harmonic transition-state theory on optB88-vdW//rev-vdW-DF2 gives the reaction SiCl3I* → SiCl2I* + Cl* on Si-terminated PtSi(011) (axes b < a < c) (remark: the same calculation in rev-vdW-DF2 missed its lab check on barriers; further bonds break past the saddle) a log₁₀ of the forward rate constant kf (s⁻¹) at 200 °C of 8.7, a log₁₀ of the forward rate constant kf (s⁻¹) at 300 °C of 9.5, a log₁₀ of the forward rate constant kf (s⁻¹) at 400 °C of 10.0, a log10 of the backward rate constant in site⁻¹ s⁻¹ at 300 °C and unit coverages of -3.6 and a log10 γ at 300 °C, γ = reaction probability per gas-surface collision of -2.3.
r2SCAN-D4//ωB97X-D3(BJ) predicts that the gas-phase dissociation SnMe3(SiCl3) → SnMe3 + SiCl3 (remark: not checked against measurements) has a bond dissociation energy at 0 K of 2.77 eV.
scalar-relativistic r2SCAN predicts that a pair of neutral H and In atoms in vacuum (lowest electronic state found, relative to the separate atoms) (remark: not checked against measurements) has an interatomic potential at 1.2 Å of 1.752 eV, an interatomic potential at 1.3 Å of -0.030 eV and an interatomic potential at 1.4 Å of -1.188 eV.
r2SCAN+rVV10 predicts that a near-interface Si dangling bond with three O neighbours in SiO2 on the polar 4H-SiC surfaces (4.6 Å into the amorphous SiO2 from interface 1, the Si face, (0001), of 4H-SiC against SiO2, total charge 0, reaction: Si-Cl + H2O → Si-OH + HCl) (remark: one path at one site in one model; an end point may not be fully relaxed; a higher saddle may be missing; the path dips below its end; the products have a lower arrangement; not checked against measurements) has a backward barrier of 1.26 eV.
PBEsol predicts that wz-AlN with Hf and compensating vacancies on 6.25% and 2.08% of the cation lattice sites, respectively ((0001) film at +2% biaxial strain, one quasi-random Al44Hf3N48 cell) (remark: not checked against measurements) has a longitudinal wave velocity along the c axis at constant electric displacement of 8.81 km s⁻¹.
CCSD(T)//ωB97X-D3(BJ) predicts that the Cl⁻ + SiCl(CO)⁺ ion-pair channel of gas-phase SiCl2(CO) under electron impact (remark: not checked against measurements) has a 0 K thermochemical limit for the reaction of 7.76 eV.
r2SCAN gives Ag diffusing interstitially in Zr (zirconium) (P6_3/mmc) a μ(Ag) at the transition state of 0.0 Bohr magnetons, a relaxation volume at the saddle point of 23.4 Å3 and a minimum Ag-Zr distance at the transition state of 2.57 Å.
RPBE-D3(0) on r2SCAN+rVV10 geometries predicts that one F atom on free-standing monolayer h-BN with a four-atom hole (one N and its three neighbours) whose 6 rim atoms are replaced by O (remark: barely checked against measurements) has an atomic binding energy at the strongest binding site (free-atom reference, exothermic positive) of 1.91 eV, an energy relative to ½ F2 (at its deepest site) of -0.93 eV and an energy relative to an adatom on the pristine sheet (at its deepest site) of -0.11 eV.
RPBE at r2SCAN's lattice gives a pair made of Ge on the Si site and N on the O site (Ge_Si–N_O) in alpha-quartz silicon(IV) oxide (charge +1, C1 symmetry) a N-Si bond distance at the defect site of 1.780 Å.
LDA predicts that a parallel bilayer of SnS2 on H-MoTe2 sliding from AbA BcA to AbA CaB stacking (sites lettered from the bottom, anions in capitals, strained to a common lattice) (remark: not checked against measurements; rough, as the gap is nearly or fully closed) has a change in electrostatic potential difference across the slab (vacuum above minus vacuum below) of 173.7 mV, a half the magnitude of the change in 2D out-of-plane polarization on switching of 0.769 pC/m, a sliding barrier (out of AbA BcA stacking) of 49.97 meV per unit cell, a sliding barrier per area (out of AbA BcA stacking) of 4.619 meV/Å², an interlayer slip barrier from AbA CaB stacking of 3.93 meV per unit cell and a peak interlayer shear stress (out of AbA BcA stacking) of 843 MPa.
rev-vdW-DF2 predicts that BHOC(CH3)(CHC(CH3)(O))/Ir(211) (remark: this method missed its lab check) has a formation energy referenced to gas-phase BH3, H2O, CH4 and H2 of 1.04 eV.
HSE06-D3(BJ)//r2SCAN+rVV10 predicts that the reaction C2H3O2* + H2O → AcOH + OH* at a full inhibitor layer of acetic acid (bound by AcOH + OH* → C2H3O2* + H2O; 3.4 per nm²) on amorphous WO3 with 4.1 OH per nm² (a model of tungsten's native oxide) (1.46 nm² cell) (remark: r2SCAN+rVV10 missed its lab check on layers' densities and losses; a higher saddle may lie on the way; one patch of a glass that a learned potential made; other bonds change too) has a transition-state energy relative to the adsorbed state of 1.88 eV.
RPBE//r2SCAN+rVV10 gives the reaction SiH3* → SiH* + H2(g) (elimination from an adsorbed fragment; the group's H leaves with one of its own H atoms) at two bonded surface atoms (Ge-SiH3 and Ge-H) on Ge(110) with H termination away from the reaction site (1.36 nm² cell) (remark: not checked against measurements; the saddle covers only part of the step) an activation energy of 2.09 eV and a ΔE‡_rev (adsorbed products) of 0.50 eV.
r2SCAN ΔSCF on r2SCAN+rVV10 geometries gives a C atom (bonded to 3 H and Si; one of 3 alike) of intact adsorbed SiMe3F on bare NiAl(110) surface (coverage 1.08 per nm²) (remark: not checked against measurements) an initial-state part of the C 1s shift (relative to C bonded to 3 H and Si in gaseous SiMe3F, after adding the adsorbate-free surface's work function) of 1.13 eV.
r2SCAN predicts that a substrate-free layer, 0.69 nm thick, parallel to the (100) plane of ZrN (zirconium(III) nitride) (Fm-3m) (3 atomic layers) has a relaxed interlayer spacing d_1,2 (layers numbered from the top) of 2.267 Å and a relaxed interlayer spacing d_2,3 (layers numbered from the top) of 2.267 Å.
r2SCAN+rVV10 predicts that HNMe2 adsorbed on Co(0001), with a full layer of H in fcc hollows (coverage 1.19 per nm², intact) (remark: not checked against measurements; at best metastable, as a reacted form is lower in r2SCAN+rVV10) has an adsorbate binding energy Eb (more negative = stronger binding) of -0.51 eV.
HSE06 gives Ir on Si's site in β-Si3N4 (P63/m) (in its lowest form at each charge) (remark: the supercell may bias an open shell's anisotropy; not checked against measurements) a change in defect formation energy at -1.5% volumetric strain under hydrostatic deformation, charge state 0 of 145 meV, a change in defect formation energy at +1.5% volumetric strain under hydrostatic deformation, charge state 0 of -148 meV, a formation enthalpy change of the defect in charge state 0 with -2% equibiaxial strain in the (001) plane of 263 meV, a formation enthalpy change of the defect in charge state 0 with +2% equibiaxial strain in the (001) plane of -331 meV, a formation energy at -1% strain under [100] uniaxial stress relative to the unstrained crystal, charge state 0, energetically most favourable orientation of -47 meV and a formation energy at +1% strain under [100] uniaxial stress relative to the unstrained crystal, charge state 0, energetically most favourable orientation of -178 meV.
ωB97M-V//ωB97X-D3(BJ) predicts that gaseous RuH2Cl2 (name: dichlorodihydridoruthenium) has a ΔE_relax (cation, neutral geometry → rearranged cation geometry) of -1.17 eV and an energy of the relaxed anion relative to the anion at the neutral geometry of -0.30 eV.
r2SCAN gives amorphous indium gallium zinc oxide (In:Ga:Zn = 4:1:1 in atomic ratio) with interstitial hydrogen (charge -1, as a hydroxyl whose O is bonded to In at 2.15 Å, In at 2.16 Å, with the next O 2.15 Å from H) (remark: a learned potential made the glass; this method's wavenumbers just missed their lab check) a harmonic O–H stretch wavenumber of 3522 cm⁻¹, a length of the O–H bond of 0.978 Å and a Bader charge of H of 0.61 e.
rev-vdW-DF2//r2SCAN+rVV10 predicts that the reaction Mo(cht)(CO)3 → C10H7MoO3* + H* (by C-H scission, on the surface's metal atoms; Mo(cht)(CO)3 = tricarbonyl(cycloheptatriene)molybdenum) at a full inhibitor layer of butanal (bound by butanal → C4H7O* + ½ H2; 5.6 per nm²) on bare TiN(100) surface (1.78 nm² cell) (remark: not checked against measurements; a higher saddle may lie on the way; its electronic state is in doubt) has a transition-state energy relative to the adsorbed state of 4.15 eV.
DD-r2SCAN predicts that vanadium on the Ga site in InGaZnO4 (indium gallium zinc oxide) (P2/m) (with its cations ordered, net spin 0 μB at charge +2 and 1 μB at charge +1) has a mass-weighted lattice relaxation ΔQ between the +2 and +1 charge states of 2.54 amu^½ Å and a largest atom displacement on changing charge state, +2/+1 of 0.14 Å.
PBEsol ΔSCF on r2SCAN geometries predicts that a pair made of F on the O site and a Ge-site vacancy (F_O–V_Ge) in argutite (germanium oxide) (charge -3, atom: Ge with 5 O at 1.74 to 1.95 Å and 1 F at 1.90 Å, 1.9 Å from the defect) (remark: such values missed their lab check) has a Ge 2p core-level shift relative to the perfect crystal of -0.85 eV.
r2SCAN+rVV10 gives hydroxylated bixbyite Y2O3(111), with 3.1 bridging OH per nm², after replacing 2.1 OH per nm² by Cl (1.94 nm² cell) (remark: from a provisional projection) an initial-state average ICOHP of the back bonds to O left unbroken, for surface Y that gains 1 added Cl neighbours of -3.67 eV and a post-modification mean ICOHP of surviving back bonds to O at surface Y bonded to 1 added Cl of -3.73 eV.
ωB97M-V//ωB97X-D3(BJ) gives the gas-phase ion-pair formation e⁻ + Se(vinyl)Cl → Se(vinyl)⁺ (rearranged) + Cl⁻ + e⁻ (remark: not checked against measurements; a ground state's spin is unsure) a 0 K thermochemical limit for the reaction of 7.49 eV.
HSE06 predicts that a Si atom (bonded to 2 O at 1.64 Å and 2 Si at 2.33 to 2.35 Å; 0.6 Å from the defect's centre; 0.9 Å into the Si from the interface) at a regular Si-Si bond with added F (charge +1; 0.6 Å into the Si from the interface) in a stack of SiO2/Si(001) (model 3) (remark: one small model of the interface; the passivant doesn't stay bonded at the defect; the named bond stays whole, and another breaks) has an IAO partial charge on Si in the ground state of 1.05 e.
ωB97M-V/C-PCM//B3LYP-D4 gives the Si–H bond-breaking reaction of Si(GeH3)F2–H, a cluster model for SiGe, with HF2⁻(aq) (3 further explicit waters, etchant at 1 mol/L, associative path) (remark: this method missed its lab check; the change with temperature is unreliable) a base-10 logarithm of the per-bond Eyring rate in s⁻¹ at 80 °C and an etchant concentration of 1 mol L⁻¹ of 7.2.
PBE0-D3(BJ)//ωB97X-D3(BJ) predicts that the dissociative attachment process e + RhFCl2 → Cl + RhFCl⁻ in the gas phase (remark: not checked against measurements) has a 0 K thermochemical limit for the reaction of -0.68 eV.
r2SCAN-D4//ωB97X-D3(BJ) gives the gas-phase dissociative electron attachment e⁻ + TaCl3(OtBu) → TaCl2(OtBu)⁻ + Cl (remark: not checked against measurements) a 0 K thermochemical limit for the reaction of 3.76 eV.
PBE0-D3(BJ)//ωB97X-D3(BJ) predicts that the gas-phase dissociative ionization e⁻ + SeMe(NCO) → SeMe + NCO⁺ + 2 e⁻ (remark: not checked against measurements) has a 0 K thermochemical limit for the reaction of 14.35 eV.
a collision-limit estimate on CCSD(T)//PBE0-D3(BJ) gives the gas-phase reaction CuCl(NMe3) → CuCl + NMe3 (remark: not checked against measurements) an upper bound on log10(k∞/s⁻¹) at 200 °C of -5.6, an upper bound on log10(k∞/s⁻¹) at 300 °C of -1.5 and an upper bound on log10(k∞/s⁻¹) at 400 °C of 1.4.
ωB97X-D3(BJ) predicts that gaseous WF6(NHMe2) (name: (dimethylamine)hexafluorotungsten) has a center-to-ligand d_min(W–F) of 1.865 Å, a maximum centre-to-ligand W–F distance of 1.879 Å, a W-N internuclear distance of 2.316 Å, a smallest F–W–F bond angle of 77 deg, a widest F–W–F angle of 149 deg and a minimum F-W-N angle of 72 deg.
RPBE//rev-vdW-DF2 predicts that SiClI2 adsorbate on Ni-terminated δ-Ni2Si(100) (lattice axes b < a < c) (remark: the same calculation in rev-vdW-DF2 missed its lab check; a bond is so stretched that an adsorbate may be little more than its pieces; some starts fell apart, so it may be short-lived) has a formation energy referenced to gas-phase HCl, SiH4, HI and H2 of -3.34 eV.